DFT results

Compound & Symmetry & Theory & Modulus of rigidity [GPa] & E [GPa] \\
\hline
MnCo2Al8 & Cmmm & DFT (r2SCAN) & 56 & 141 \\
Ba$_2$PtCu intermetallic & Amm2, no. 38 & r2SCAN+rVV10 & 16 & 41 \\
Bi$_3$SbSe$_6$ & R$\bar{3}$m, no. 166 & r2SCAN+rVV10 & 21 & 52 \\
Ba2Ti3Nb4O18 & P21/c & r2SCAN+U & 58 & 149 \\
yttrium scandium nitride YSc$_2$N$_3$ & P$\bar{3}$m1, no. 164 & DFT (r2SCAN) & 147 & 353 \\
double perovskite Ba2YBiO6 & Fm-3m & r2SCAN+rVV10 & 78 & 196 \\
BaCo2Si2 & I4/mmm & DFT (r2SCAN) & 53 & 130 \\
CaZr$_2$Rh$_3$ intermetallic & P4/mmm, no. 123 & DFT (r2SCAN) & 43 & 115 \\
barium aluminum nitride Ba$_3$Al$_3$N$_5$ & P$\bar{1}$, no. 2 & DFT (r2SCAN) & 47 & 121 \\
NaGdCu6O8 & Pm-3 & r2SCAN+U & 56 & 151 \\
calcium cobalt silicide CaCo$_3$Si$_2$ & Imma, no. 74 & DFT (r2SCAN) & 94 & 232 \\
La2HgO4 & C2/m & DFT (r2SCAN) & 40 & 105 \\
Cd2Pb2As3N & C2 & r2SCAN+rVV10 & 21 & 57 \\
hafnium manganese arsenide HfMnAs & Pnma, no. 62 & r2SCAN+rVV10 & 80 & 201 \\
MnCoAl$_5$ intermetallic & P4/mmm, no. 123 & DFT (r2SCAN) & 71 & 175 \\
Ca7CoNb8F48 & P-1 & DFT (r2SCAN) & 11 & 21 \\